DFT results

With r2SCAN on r2SCAN+rVV10 geometries, we obtain for a surface Mo atom (bonded to 10 Mo, and to I of the adsorbate; 0.1 Å above the adsorbate-free surface's top heavy atom; one of 3 alike) beside intact adsorbed EtI on bare Mo(110) (coverage 0.89 per nm²) (remark: at best metastable, as a reacted form is lower) a net Bader charge of the molybdenum atom in the ground state of 0.05 e, a final-state Bader charge of Mo, including the core-hole charge of -0.39 e and an initial-state Mo 3d5/2 CLS range over like atoms (max − min) of 0.08 eV.